Calculated properties

| Compound | Case | Functional | Remark | log₁₀ of the net reaction rate per surface site (s⁻¹) at 150 °C, side reactions ignored | log₁₀ of the net reaction rate per surface site (s⁻¹) at 250 °C, side reactions ignored | log₁₀ of the net reaction rate per surface site (s⁻¹) at 350 °C, side reactions ignored | log₁₀ of the net reaction rate per surface site (s⁻¹) at 450 °C, side reactions ignored |
|---|---|---|---|---|---|---|---|
| OH-terminated amorphous SiO$_2$ (4.1 OH nm⁻²) | reaction O-H* + MoO2Br2 → O-MoOBr2(OH)*, at a gas pressure of 10 Pa, in a 1.45 nm² simulation cell | transition-state theory on rev-vdW-DF2//r²SCAN+rVV10 | this method missed its lab check on sticking probabilities; one patch of a glass that a learned potential made; the product can fall back, so it assumes a further step that takes 1 s; the slab has a lower form; with estimated vibrations | -11.1 | -11.7 | -12.1 | -12.4 |